Formula & Case & Theory & Remark & Penetration energy of the molecule through the preadsorbed layer vs. gas phase [eV] \\
\hline
Rh(CH2CHCH2)(CO)2 adsorbed on Si-terminated MnP-type RhSi(011) (axes b < a < c) precovered with 7.6 CH3 per nm² & 1.58 nm² cell & optB88-vdW//rev-vdW-DF2 & the search may have missed a lower arrangement of the layer; a rough estimate, and no saddle; the path's top lies elsewhere & 0.38 \\
WOCl$_4$_ad on the Si termination of tetragonal WSi$_2$(112) already bearing O adatoms at an areal density of 12.1 nm⁻² & 1.24 nm² cell & RPBE//rev-vdW-DF2 & may include a further rebuilding of the surface; a rough estimate, and no saddle & 2.50 \\
AlH(CH$_3$)$_2$ adsorbed on Al-terminated RuAl(100) precovered with 2.5 (EtCp) per nm² & 1.61 nm² cell & RPBE//rev-vdW-DF2 & the search may have missed a lower arrangement of the layer; a rough estimate, and no saddle & 0.90 \\
H2 adsorbed on Mo(110) precovered with 1.7 PhMe per nm² & 1.75 nm² cell & optB88-vdW//rev-vdW-DF2 & the search may have missed a lower arrangement of the layer; a rough estimate, and no saddle & 0.33 \\